Calculated properties

reaction Ru(PhEt)(chd)* → Ru(chd)* + PhEt* on Ru(0001) precovered with 5.0 O per nm², 1.59 nm² cell, PhEt: ethylbenzene, chd: 1,3-cyclohexadiene by r2SCAN+rVV10//rev-vdW-DF2 (remark: the same calculation in rev-vdW-DF2 missed its lab check on clean surfaces' barriers; DFT didn't follow the whole path; the saddle is mainly another motion than the bond's breaking) → activation barrier from the adsorbed reactant 1.09 eV